At the r²SCAN level, BaBiF$_{6}$ (space group P4$_{2}$/mcm) shows a net spin moment of 0.00 μ_B/atom.

According to r2SCAN+rVV10, Ag2TcBr4F2 (space group P-1) has a net spin moment of 0.00 μ_B/atom.

At the r²SCAN level, LaY$_{2}$MgC (space group P4/mmm) shows a net spin moment of 0.00 μ_B/atom.

According to r2SCAN+rVV10, (O$_{2}$)RhF$_{6}$ (space group P-1) has a net spin moment of 0.11 μ_B/atom.

At the r2SCAN+U+rVV10 level, Rb$_{2}$NaCrI$_{6}$ (space group C2/m) shows a net spin moment of 0.00 μ_B/atom.

According to r²SCAN, Ca$_{5}$Ge$_{2}$As (space group I4/mcm) has a net spin moment of 0.00 μ_B/atom.

At the r²SCAN level, Ba$_{4}$MgCd (space group P4/mmm) shows a net spin moment of 0.00 μ_B/atom.

According to r²SCAN, Cs$_{4}$CaF$_{5}$ (space group I4/m) has a net spin moment of 0.00 μ_B/atom.

According to r2SCAN+rVV10, Cs$_{3}$Ge$_{2}$H$_{4}$ (space group C2/c) has a net spin moment of 0.00 μ_B/atom.

According to r²SCAN, NaPuWMoO$_{8}$ (space group I-4) has a net spin moment of 0.42 μ_B/atom.

At the r²SCAN level, Ti$_{3}$RhPd$_{2}$ (space group Pmmm) shows a net spin moment of 0.35 μ_B/atom.

According to r²SCAN, CuMg$_{30}$SnO$_{32}$ (space group P4/mmm) has a net spin moment of 0.00 μ_B/atom.

According to r²SCAN, Zr$_{2}$MnIn (space group Pmma) has a net spin moment of 0.00 μ_B/atom.

At the r²SCAN level, Ca$_{6}$Ge$_{2}$N (space group P2$_{1}$/c) shows a net spin moment of 0.00 μ_B/atom.

According to r²SCAN, Cs$_{4}$Rb$_{2}$AuO (space group Cm) has a net spin moment of 0.05 μ_B/atom.

At the r2SCAN+U+rVV10 level, Fr$_{2}$CoCl$_{6}$ (space group Fm-3m) shows a net spin moment of 0.00 μ_B/atom.

At the r²SCAN level, Ca8ZnIn2 (space group Immm) shows a net spin moment of 0.00 μ_B/atom.

At the r2SCAN+rVV10 level, Rb6Cl5 (space group C2/m) shows a net spin moment of 0.00 μ_B/atom.

At the r²SCAN level, Rb$_{2}$TlNp$_{2}$O$_{7}$ (space group C2) shows a net spin moment of 0.00 μ_B/atom.

At the r2SCAN+U+rVV10 level, Co$_{2}$MnO$_{6}$ (space group C2/m) shows a net spin moment of 0.33 μ_B/atom.

At the r²SCAN level, K2AmTeO6 (space group Fm-3m) shows a net spin moment of 0.50 μ_B/atom.

At the r²SCAN level, Sc5Nb2C5 (space group C2/m) shows a net spin moment of 0.00 μ_B/atom.

According to r²SCAN, Y5Ru2O12 (space group C2/m) has a net spin moment of 0.00 μ_B/atom.

According to r2SCAN+rVV10, Ba3S2 (space group R-3m) has a net spin moment of 0.00 μ_B/atom.